Calculated properties

compound, symmetry, system, expt., method, remark, result
AgBiP2Se6, R-3, -, -, r2SCAN+rVV10, -, ΔE_f -0.2 eV atom⁻¹
ErIrSn intermetallic, "P-62m, hexagonal", -, -, r2SCAN, -, shear modulus μ 48 GPa; E 129 GPa
LaMg4Ni, Pmma, -, -, r2SCAN, -, shear modulus μ 18 GPa; E 48 GPa
Cu₂SSe₂Sn, "Cc, monoclinic", elements: metals, -, r2SCAN+rVV10, -, minimum swap energy ΔE_swap over pairs of unlike atoms 0.98 eV
NaZn₂F₆ (sodium zinc fluoride), "P-31m, trigonal", -, -, r2SCAN, -, bulk modulus 46 GPa
Cu₄TiTe₄ (copper titanium telluride), "P-43m, cubic", -, -, r2SCAN, -, ρ 6.30 g/cm^3; formation energy with respect to competing phases 13 meV/atom; atomization energy per atom 3.60 eV atom⁻¹
Ca₇GeO₄₈Ru₁₆, "Cm, monoclinic", (001) facet, -, PBEsol, may be polar, surface energy σ 0.5 J m-2
CTe7S16, R-3m, -, -, HSE06+D3, -, calculated E_g 0.0 eV
CaLa3O4Se3, Amm2, (102) surface, -, r2SCAN, -, surface energy σ 0.6 J m-2
Ca2Ge3O8, C2/m, -, -, "G0W0 from r2SCAN, before the exciton", -, calculated fundamental gap from G0W0 without electron–hole interaction 5.86 eV
cubic PbTiO3, Pm-3m, -, PbTiO3 (P4mm): density 7.9 g/cm³ (single crystal), HSE06, -, calculated lowest direct bandgap 2.73 eV; calculated band gap including spin-orbit coupling 2.68 eV; ρ 8.34 g/cm^3; formation energy with respect to competing phases 46 meV/atom
AlGeTe, "R-3m, rhombohedral", -, -, r2SCANh, -, magnetic moment 0.0 Bohr magnetons per atom
Th₂Co₂Tl intermetallic, "P4/mbm, tetragonal", -, -, r2SCAN, -, atomic volume 21 A^3/atom
Cu₂S₂SiTe₂Zn, "Fmm2, orthorhombic", -, -, HSE06, -, calculated E_g 1.0 eV
Cl₆Cs₂RbSb, "Fm-3m, cubic", -, -, r2SCAN+rVV10, -, magnetic moment 0.0 Bohr magnetons per atom
ZnBe₃O₄ (zinc beryllium oxide), "I-42m, tetragonal", -, -, r2SCAN, -, bulk modulus 202 GPa
Ti6PdGaN2, Amm2, -, -, r2SCAN, -, shear modulus μ 97 GPa; E 245 GPa
OsSbS, P21/c, -, -, G0W0 from r2SCAN (with r2SCAN's spin-orbit coupling added), -, calculated smallest direct gap from G0W0 with spin-orbit coupling 1.63 eV; calculated energy difference between the lowest direct and fundamental quasiparticle gaps (G₀W₀ including spin–orbit coupling) 0.09 eV
YAg₃Cl₆ (yttrium silver chloride), "C2/m, monoclinic", -, -, HSE06, -, calculated E_g 3.7 eV
D022 vanadium trialuminide, -, -, -, r2SCAN, -, "signed spin polarisation of the current (majority +, minority −) 0.00 %; minimum plasma frequency over all directions 1.10 eV; free-carrier plasma frequency along the direction where it is highest 1.31 eV; ρλ product 90.3 10⁻¹⁶ Ω m²; ρλ along the best axis 66.1 10⁻¹⁶ Ω m²; product of bulk resistivity and mean free path along the least favourable axis 110.6 10⁻¹⁶ Ω m²"
K₂MnO₃ (potassium manganese oxide), "Cmcm, orthorhombic", -, -, r2SCAN, -, ΔE_f -1.9 eV atom⁻¹
scheelite-type CaMoO4, I41/a, -, -, r2SCAN, -, r2SCAN electronic dielectric constant 3.65
Ruddlesden-Popper Sr2TiO4, I4/mmm, -, density 4.7 g/cm³, r2SCAN, -, ρ 5.01 g/cm^3; formation energy with respect to competing phases -11 meV/atom; atomization energy per atom 6.15 eV atom⁻¹
BaCo₆O₄₂Si₁₂Sr₁₁, "P1, triclinic", -, -, r2SCAN+U, -, shear modulus μ 43 GPa; E 111 GPa